We ran LC-ωPBE-D3(BJ)/SMD//B3LYP-D4 with no outer waters and a literature proton hydration energy on the aqueous half-reaction [Cu(C3H4N2)2(H2O)4]²⁺ + e⁻ ⇌ [Cu(C3H4N2)2]⁺ + 4 H2O (ligand, in any protonation state: pyrazole) (remark: the same calculation in ωB97M-V/SMD missed its lab check; the method's mean absolute error on like measurements is 0.44 V) and found that its standard reduction potential vs SHE is 1.02 V.
When cyclo[CH(SiCl)CHCHCHCH](ads) on NiSi2(111), Si-terminated is calculated with rev-vdW-DF2 (remark: this method missed its lab check), the formation energy (against HCl(g), SiH4(g), CH4(g) and H2(g)) is 3.98 eV.
We ran DD-RSH-CAM on a Mo interstitial defect (Mo_i) in cubic AlAs (remark: a lower state may be missing; this method missed its lab check on levels) and found that its emission width at 300 K (hole capture at charge 0) is 0.26 eV.
When interstitial O in MgO [Fm-3m] (charge -1, spin 1/2, about D3d symmetry, nucleus: O with 3 Mg at 1.85 Å and 1 O at 1.88 Å, part of the defect and with the most spin, mean of 2 alike) is calculated with PBEsol on HSE06 geometries (remark: this charge is never the stable one), the isotropic ¹⁷O hyperfine coupling a is -111 MHz, the axial ¹⁷O hyperfine coupling b (A∥ = a + 2b) is -73.1 MHz, the quadrupole coupling eQVzz/h of ¹⁷O is -6.60 MHz and the net spin on the atom (in its Voronoi cell) is 0.446 electrons.
We ran ωB97X-D3(BJ) on the gas-phase reaction MoOF4 + SiH3OH → Mo(OSiH3)(OH)F4 (second reactant: a molecular model of a lone silanol, in its smallest model; surface modeled: silica) and found that its H-O distance (broken bond, in the product) is 4.12 Å, its H-O Mayer bond order (broken bond, in the product) is 0.00, its Mo-O distance (new bond in the product) is 1.81 Å, its Mo-O Mayer bond order (new bond in the product) is 1.10, its H-O distance (new bond in the product) is 0.97 Å and its H-O Mayer bond order (new bond in the product) is 0.93.
When an isolated pair of neutral Sb and Au atoms (lowest electronic state found, relative to the separate atoms) is calculated with scalar-relativistic LDA (remark: not checked against measurements), the interaction energy (0.9 Å apart) is 514.7 eV, the interaction energy (1 Å apart) is 325.9 eV, the interaction energy (1.1 Å apart) is 209.6 eV, the interaction energy (1.2 Å apart) is 135.4 eV, the interaction energy (1.3 Å apart) is 86.21 eV and the interaction energy (1.4 Å apart) is 54.06 eV.
We ran rev-vdW-DF2//r²SCAN+rVV10 on the reaction Ge-H* + SiH3Cl → Ge-SiH2Cl* + H2 on 2×1-reconstructed Ge(100) with both atoms of each dimer terminated by one H apiece (1.28 nm² surface unit cell) (remark: not checked against measurements) and found that its reaction energy (from the separated reactants to the adsorbed products) is -0.45 eV, its reaction energy (from the separated reactants to the separated products) is -0.40 eV and its desorption energy of the gaseous product is 0.04 eV.
We ran rev-vdW-DF2//r²SCAN+rVV10 on the reaction Mo(CO)6 → Mo(CO)5* + CO at a full inhibitor layer of 2,2,6,6-tetramethyl-3,5-heptanedione (enol) (bound by Hthd + OH* → C11H19O2* + H2O; 1.4 per nm²), less one molecule per cell, on amorphous SiO2 with 4.1 OH per nm² (1.45 nm² cell) (remark: not checked against measurements; from a constrained structure, not a true saddle; one patch of a glass that a learned potential made; the slab has a lower form) and found that its transition-state energy (relative to the separated reactants) is 0.73 eV, its activation barrier (from the adsorbed state) is 1.42 eV and its shift of the transition-state energy by the inhibitor (inhibited less uninhibited surface, each at its best site) is 0.20 eV.
We ran r²SCAN on a Ga atom (bonded to 4 O; 3.52 Å from the defect) at an O vacancy holding two H (charge 0; as two H on metals; the missing O was bonded to 1 Ga and 3 Zn; nearest metals Zn at 2.0 Å, Zn at 2.1 Å, Ga at 2.6 Å, Zn at 2.8 Å and Zn at 3.3 Å) in a-InGaZnO (In:Ga:Zn = 1:3:6) (remark: not checked against measurements; a learned potential made the glass; with the core hole its sign may differ) and found that its initial-state Ga 1s binding-energy shift (relative to its element's mean in the defect-free film) is 0.26 eV and its initial-state Ga 1s binding-energy shift (relative to the same atom without the defect) is 0.10 eV.
We ran r²SCAN on O interstitial in amorphous In-Ga-O (In:Ga = 3:1) (at a site where it rests at charge 0 as a peroxide ion, with O bonded to Ga at 2.03 Å, Ga at 2.03 Å, In at 2.22 Å, and O bonded to In at 2.25 Å, In at 2.29 Å) (remark: a learned potential made the glass; not checked against measurements, and a related check on crystals missed; a single hole may be bound too weakly; one site in one model) and found that its effective correlation energy U is -0.74 eV.
When Mo(321) (stepped surface) with S on one top-plane Mo site is calculated with rev-vdW-DF2, the height of S above the clean surface's top atoms is 0.03 Å, the displacement of S from the lattice site is 0.11 Å, the distance from S to the nearest Mo is 2.54 Å, the Bader charge of S is -0.95 e and the largest displacement of a host atom is 0.12 Å.
When the reaction Cl* + H* → HCl(g) (recombinative desorption) at neighbouring atoms of two dimers in one row (Ge-Cl and Ge-H) on otherwise clean Si0.75Ge0.25(001)-2×1, strained to the lattice of Si (−1.0%) (2.36 nm² cell) is calculated with r²SCAN+rVV10 (remark: one random arrangement of the alloy; the saddle may be that of another motion), the zero-point correction to the activation barrier is -0.03 eV.
We ran HSE06 on r²SCAN geometries on an In atom (neighbours O at 2.05, 2.06, 2.10 and 2.11 Å; H at 2.43 Å; nearest metal Zn at 3.18 Å; 2.43 Å from the defect) at interstitial H (charge 0; as H on metal; nearest metals Zn at 1.7 Å, In at 2.4 Å, Zn at 2.7 Å, Zn at 3.0 Å and Zn at 3.8 Å) in low-density amorphous InGaZnO4 (5.53 g/cm³) (remark: a learned potential made the glass; the structure isn't a minimum in HSE06; this form is never the stable one in HSE06) and found that its net s spin on the atom (in its PAW sphere) is -0.005 electrons, its net p spin on the atom (in its PAW sphere) is -0.006 electrons and its net d spin on the atom (in its PAW sphere) is 0.001 electrons.
We ran r²SCAN on tetragonal (P42/nmc) Hf0.5Zr0.5O2 with Ce on 6.25% of the cation sites (clamped to the polar phase's (001) plane at -2% biaxial strain, in its own lowest orientation, one quasi-random Hf15Zr15Ce2O64 cell) (remark: the same calculation in r2SCAN+rVV10 missed its lab check) and found that its energy relative to the polar Pca21 film is 38.5 meV per formula unit.
We ran r²SCAN on wurtzite GaN with Zn on 2.08% of the cation sites and O on 2.08% of the anion sites (stress-free, one quasi-random Ga47ZnN47O cell, single domain) (remark: not checked against measurements) and found that its elastic constant C11 is 356 GPa, its elastic constant C12 is 131 GPa, its elastic constant C13 is 95 GPa, its elastic constant C33 is 394 GPa and its elastic constant C44 is 96 GPa.
When a N self-interstitial (N_i) in β-Si3N4 [P63/m] (charge +2, spin 1/2, about Cs symmetry, nucleus: N with 1 N at 1.17 Å and 2 Si at 1.94 Å, part of the defect, 1.17 Å from the atom with the most spin) is calculated with r²SCAN on HSE06 geometries, the quadrupole coupling eQVzz/h of ¹⁴N is 2.93 MHz and the net spin on the atom (in its Voronoi cell) is 0.122 electrons.